DFT results

La5NS4 in I4/mmm, tetragonal
functional: DFT-r2SCAN
a-axis length: 4.109 Å
lattice parameter c: 28.81 Å
crystallographic density D_x: 5.713 g/cm³
mean NN distance: 2.768 Å
shortest interatomic distance: 2.497 Å

Ru6IrAg in P4/mmm, tetragonal
functional: DFT-r2SCAN
a-axis length: 3.816 Å
lattice parameter c: 7.686 Å

Cu2InGaO4 in Imm2, orthorhombic, Sn atom occupying an In lattice site, substituted fraction x = 1/4
functional: DFT-r2SCAN
a-axis length: 3.141 Å
unit cell dimension b: 23.07 Å
lattice parameter c: 5.466 Å
doped-site bond distance d_avg, averaged over the 6 nearest neighbours: 2.117 Å
volume change per atom: 0.961 %

TiRh2Sn in I4/mmm
functional: DFT-r2SCAN
a-axis length: 4.120 Å
lattice parameter c: 7.311 Å

TiCo4Au in F-43m
functional: DFT-r2SCAN
remark: doubtful
a-axis length: 6.728 Å

NaBGeO4 in I-4, Zn substituting for Na, 1 in 8
functional: DFT-r2SCAN
a-axis length: 4.794 Å
lattice parameter c: 6.919 Å
doped-site bond distance d_avg, averaged over the 4 nearest neighbours: 2.137 Å
volume change per atom: -0.279 %

rock-salt UAs, Si atom occupying an As lattice site, substituted fraction x = 1/16
functional: DFT-PBEsol
a-axis length: 5.684 Å
doped-site bond distance d_avg, averaged over the 6 nearest neighbours: 2.821 Å
volume change per atom: -0.138 %

K2SiAs2 in Ibam, orthorhombic, S atom occupying an As lattice site, substituted fraction x = 1/12
functional: DFT-r2SCAN
a-axis length: 7.004 Å
unit cell dimension b: 13.28 Å
lattice parameter c: 6.325 Å
doped-site bond distance d_avg, averaged over the 2 nearest neighbours: 2.356 Å
volume change per atom: -0.747 %